Computed values

crystal & system & theory & result \\
\hline
reactant complex of the gas-phase protonolysis Cu(acac)2 + (CH$_{3}$)$_{3}$CNH$_{2}$ → Cu((CH$_{3}$)$_{3}$CNH)(acac) + Hacac & doublet; Hacac: acetylacetone (enol), acac: acetylacetonate & ωB97X-D3(BJ) & hydrogen–oxygen distance for the bond that the reaction forms 2.88 angstrom; hydrogen-oxygen bond order from Mayer analysis for the bond that the reaction forms 0.00 \\
transition state of the gas-phase addition Mo((CH3)3CN)2(N(CH3)2)2 + CH3OH → Mo((CH3)3CNH)((CH3)3CN)(N(CH3)2)2(CH3O) & on the singlet potential energy surface & ωB97X-D3(BJ) & H-O distance (breaking bond) 1.23 angstrom; order of the breaking hydrogen-oxygen bond from Mayer analysis 0.46; d(Mo–O) of the forming bond 2.36 angstrom; MBO of the forming Mo–O bond 0.44; d(H–N) of the forming bond 1.25 angstrom; MBO of the forming H–N bond 0.43 \\
transition state of the gas-phase silylation Cu(hfac)(cod) + SiH4 → Cu(SiH3)(cod) + Hhfac & singlet path; Hhfac: hexafluoroacetylacetone (enol), cod: 1,5-cyclooctadiene, hfac: hexafluoroacetylacetonate & ωB97X-D3(BJ) & d(H–O) of the forming bond 1.21 angstrom; MBO of the forming H–O bond 0.39 \\
reactant complex of the gas-phase protonolysis Cu(acac)2 + HN(CH$_{3}$)$_{2}$ → Cu(N(CH$_{3}$)$_{2}$)(acac) + Hacac & doublet; Hacac: acetylacetone (enol), acac: acetylacetonate & ωB97X-D3(BJ) & hydrogen–oxygen distance for the bond that the reaction forms 2.86 angstrom; hydrogen-oxygen bond order from Mayer analysis for the bond that the reaction forms 0.00 \\